Simulation summary

Crystal & Functional & Remark & Result \\
\hline
Fd-3m zinc aluminate (110)/Fd-3m magnesium aluminate (110) interface & r2SCAN+rVV10 with HSE06 band edges & - & VBM of ZnAl2O4 relative to MgAl2O4 0.51 eV; CBM of ZnAl2O4 relative to MgAl2O4 -0.72 eV \\
P-6m2 tungsten carbide (10-10) deposited on I4/mmm strontium orthotitanate (001) & r2SCAN+rVV10 & this method failed a lab check: work of separation & work of separation 0.70 J/m² \\
tungsten(100) contact to zirconium nitride chloride monolayer & r2SCAN+rVV10 & - & work per unit area to rigidly separate the interface 1.247 J/m²; equilibrium interlayer distance d_eq 2.469 angstrom; contact work function 4.225 eV; vacuum level change (sheet-covered minus bare surface) 0.260 eV \\
antimony(0001) on disilicon dinitride oxide (110) & r2SCAN+rVV10 & this method failed its lab check & work of separation 0.65 J/m²; effective work of adhesion min(W_sep, 2γ_metal) 0.60 J/m²; θ_c 0 degrees \\